First-principles data

Ba2CuIr (R3m) | HSE03+SOC | density of electronic states g(E) within roughly 0.2 eV on either side of the Fermi level: 0.474 states/eV per atom
dihafnium sulfide (P6_3/mmc) | SevenNet-l3i5 (machine-learned potential) (remark: without LO-TO splitting) | highest-frequency Γ mode without LO–TO splitting: 327 cm-1
BrClI4 (P1) | rVV10 | formation energy from the elements: -0.50 eV atom⁻¹
SrPbF6 (R-3m) | DFT-PBEsol (remark: doubtful) | hole eff. mass (directional harmonic avg.): 2.814 mₑ